* Mo(110) with 8.0×10¹⁴ cm⁻² F adsorbed on the terrace, etch step *MoOF + *F → MoOF2(g) (the Mo is an adatom, and takes F from the terrace), lateral cell area of 1.12 nm²: transition-state theory on RPBE//r²SCAN+rVV10 (remark: not checked against measurements; a lower path may exist; other bonds change too; the products lie above the transition state) lg(k/s⁻¹) for passage over the barrier at 25 °C 0.7, lg(k/s⁻¹) for passage over the barrier at 250 °C 6.1, lg(k/s⁻¹) for passage over the barrier at 600 °C 9.0
* pristine NiSi(010) in the Pnma setting with b as the smallest lattice parameter, reacted HI (split into I (on Si) and H (on Si)), θ = 0.89 nm⁻²: r²SCAN on r²SCAN+rVV10 geometries (remark: the thin slab distorts; the surface is metastable, as it has a lower form; other products may be lower) Φ_(surface+adsorbate) 4.90 eV
* the reaction CHCHC* → CHC* + CH* on Ni-terminated δ-Ni2Si(100) (axes b < a < c): harmonic transition-state theory on r²SCAN+rVV10//rev-vdW-DF2 (remark: the same calculation in rev-vdW-DF2 missed its lab check on barriers) lg(k_fwd/s⁻¹) at 200 °C -6.6, lg(k_fwd/s⁻¹) at 300 °C -3.0, lg(k_fwd/s⁻¹) at 400 °C -0.5, log10(k_rev/s⁻¹) at 300 °C, per site at unit coverages 5.8
* rutile-structured TiO₂ with Ti-site co-substitution of 1 Y and 1 Ta per 8-f.u. supercell, stress-free Cm structure, most stable atomic arrangement found, ideal rutile cell setting (a ≤ b): DFT (LDA) (remark: not checked against measurements; the cell is polar, so this may be a frozen ferroelectric's response; undoped rutile TiO2 comes out much too soft; includes local shifts around the defects) ionic polarisation using formal charges 3.2 μC cm⁻²